Calculated properties

Compound & Case & Functional & Remark & Interlayer relaxation between cation layers 1 and 2 relative to the bulk (numbered from the surface, averaged over both faces) [%] & Interlayer relaxation between cation layers 2 and 3 relative to the bulk (numbered from the surface, averaged over both faces) [%] & Interlayer relaxation between cation layers 3 and 4 relative to the bulk (numbered from the surface, averaged over both faces) [%] & Interlayer relaxation between cation layers 4 and 5 relative to the bulk (numbered from the surface, averaged over both faces) [%] \\
\hline
a free-standing (110) film of 8 cation layers cut from monoclinic (P21/c) ZrO2 & with 1 × (O replaced by 2 F) on each face per 39 Å² cell & r2SCAN+rVV10 & not checked against measurements & -6.6 & 2.9 & -1.6 & 1.2 \\